DFT results

Task: estimate the MACE-MPA-0 (machine-learned potential) result for the point defect Zr(Ti) in C4Hf3Ti in C2/m (substitution level 1/6).
Answer: substitutional energy -0.05 eV